Calculated properties

Formula; Space group; System; Method; Remark; Result
CdMn2UO6; Ibca, No. 73; -; r²SCAN+U; -; calculated bandgap 0.86 eV
KP3I4; P2_1/c, No. 14; -; DFT-HSE06; -; "calculated Eg (direct) 2.32 eV; calculated Eg^SOC 2.24 eV"
MgSc2GaZrN5; P3m1, No. 156; -; DFT-HSE06; -; calculated bandgap 1.83 eV
Li3Mn4N4; I-42m, No. 121; (101) surface plane; DFT-r2SCAN; perhaps lowered by a distortion; surface energy γ 1.20 J m⁻²
MoMn4Fe3; Fmmm; (001) surface; DFT-r2SCAN; -; surface energy γ 2.18 J m⁻²
V12Cu3Ga4AlN4; P1, No. 1; (10-1) surface plane; DFT-r2SCAN; -; surface energy γ 2.51 J m⁻²
Cs2Se2O7; C2/c, No. 15; -; DFT-r2SCAN; -; bulk modulus K 18 GPa
Al2IrO5; C2/c; -; DFT-r2SCAN; the magnetic order is undecided; net spin moment 0.01 Bohr magnetons per atom
Sc2NiCu; P4/mmm, No. 123; (102) surface plane, spin polarisation off; DFT-r2SCAN; -; surface energy γ 1.38 J m⁻²
Nb2FeC; R-3m; -; DFT-r2SCAN; -; ΔEf -0.24 eV per atom
LuNbO3; Pnma; -; DFT-r2SCAN; -; "ρ 8.51 g/cc; energy relative to the most stable decomposition products -36 meV/atom; cohesive energy Ec 7.14 eV per atom"
Cs10CrO5(N3)5F; P1, No. 1; (010) surface plane, spin polarisation off; r²SCAN+rVV10; perhaps lowered by a distortion; surface energy γ 0.28 J m⁻²
CoScO3; Pnma, No. 62; -; DFT-HSE06; -; calculated bandgap 3.37 eV
PdB3; C2/m; -; DFT-r2SCAN; -; volume 8.8 Å^3/atom
MnHBO4; P2_1, No. 4; -; a learned potential, on a structure that the potential relaxed and DFT didn't; -; "equilibrium volume V0 from ML force field relaxation only (no DFT relaxation) 7.64 Å^3/atom; formation energy from a machine-learning potential on its own relaxed structure without DFT relaxation -1.868 eV per atom; MLIP energy above competing phases (MLIP-relaxed structure, no DFT relaxation) 130 meV/atom"
Sr2ZnGeS5; Pbca, No. 61; -; r²SCAN+rVV10; -; net spin moment 0.00 Bohr magnetons per atom
HfZr2C; I4/mmm; -; DFT-r2SCAN; -; net spin moment 0.00 Bohr magnetons per atom
Sc3Nb2Ge3; P6_3/mcm, No. 193; -; DFT-r2SCAN; -; ΔEf -0.79 eV per atom
TaSiO4; P3; -; DFT-r2SCAN; -; ΔEf -2.91 eV per atom
VSbF8; P-1; -; r²SCAN+rVV10; -; ΔEf -2.79 eV per atom
wurtzite boron phosphide; P6_3mc, No. 186; (21-30) surface plane; DFT-r2SCAN; -; surface energy γ 1.73 J m⁻²
NdVSbO; P4/nmm, No. 129; -; r²SCAN linear response; -; Curie-Weiss temperature from linear response -622 K
LaCu2Au4; Pnma, No. 62; -; DFT-r2SCAN; -; volume 18.3 Å^3/atom
KFe2Sb2; Cmmm; -; DFT-r2SCAN; -; "modulus of rigidity (G) 14 GPa; E-modulus 35 GPa"